Calculated properties

DFT-PBEsol predicts that Zr4CuPdAs6 in I-42m (remark: doubtful) has an energy of mixing from Zr2PdAs3 and Zr2CuAs3 in the P-4m2 structure of -5.849 meV/atom.
DFT (r2SCAN) gives In4SnO8 in C2/m, No. 12 a shortest distance from Sn to its first shell of neighbours of 2.009 Å and a longest distance from Sn to its first shell of neighbours of 2.132 Å.
DFT (r2SCAN) predicts that PdAuIn2 in Fm-3m, No. 225 (at the lattice parameters of PdNiIn2) (remark: without LO-TO splitting) has a highest zone-center phonon frequency of 166 cm⁻¹.
DFT (r2SCAN) predicts that Cd2ScBiO6 in R3, No. 146 (remark: without LO-TO splitting) has a highest zone-center phonon frequency of 653 cm⁻¹.
r2SCAN+rVV10 predicts that Ba2AuCuP2 in P-6m2 has a volume of 24.3 Å³ per atom.
PET-OMat-S+D3(BJ) (machine-learned potential) predicts that In5PSb4 in I-4, No. 82 has a lowest optical phonon at the zone centre (negative if imaginary) of 44.90 cm⁻¹, a mean lattice thermal conductivity at 300 K of 7.234 W/(m K), a lattice thermal conductivity across the c axis at 300 K of 7.478 W/(m K), a lattice thermal conductivity along the c axis at 300 K of 6.745 W/(m K) and a mean lattice thermal conductivity at 300 K with a single isotope of each element of 7.259 W/(m K).
r2SCAN+D3(BJ) gives InBrCl2 in P1, No. 1 a highest zone-centre vibration of the computed cell of 277.2 cm⁻¹ and an energy of mixing from InCl3 and InBr3 in the C2/m structure of 2.496 meV/atom.
rVV10 gives TiMo3S6Te2 in P3m1, No. 156 a volume of 20.7 Å³ per atom.